1. Y2Sc3N5 (No. 12), (100) slab, 19.0 Å film: LDA electron affinity (EA) 2.59 eV
2. Cs2GeCl6 (No. 225), (111) slab, 5.7 Å film: PBE electron affinity (EA) 3.98 eV
3. zinc-blende GaP (No. 216), (110) slab, 3.9 Å film: HSE06@PBE electron affinity (EA) 3.45 eV [lab value: electron affinity 3.45 eV (single crystal, (110) face, cleaved surface, approximate preliminary value, photoemission)]
4. ordered WS1.5Se0.5, neutral antisite Se on the S sublattice (site 3 of 3) in a sheet, 36-atom cell: HSE06@PBE (remark: doubtful) electron affinity (EA) 3.11 eV
5. SnPtS4 (No. 10), ultrathin sheet, 2 layers: r2SCAN+rVV10 electron affinity (EA) 4.96 eV
6. SnSe2 (No. 227), (001) slab, 5.5 Å film: r2SCAN electron affinity (EA) 4.91 eV [lab value: SnSe2 (P-3m1): electron affinity 5.18 eV (n-type)]
7. tetragonal GeO2, (110) slab, 6.3 Å film: r2SCAN electron affinity (EA) 6.20 eV
8. Ga2AlP3 (I-4m2), (100) surface, 5.8 Å film: PBEsol electron affinity (EA) 5.16 eV
9. MgS2 (No. 166), (11-20) slab, 5.9 Å film: r2SCAN electron affinity (EA) 3.53 eV
10. Na3Cl2Br (No. 139), (110) slab, 8.6 Å film: PBE0@PBE electron affinity (EA) 1.19 eV
11. KCl, (110) film, about 8 Å thick: PBE+D3(BJ) electron affinity (EA) 0.74 eV
12. Si4Ge2As3P3, ultrathin sheet: PBE (remark: doubtful) electron affinity (EA) 3.83 eV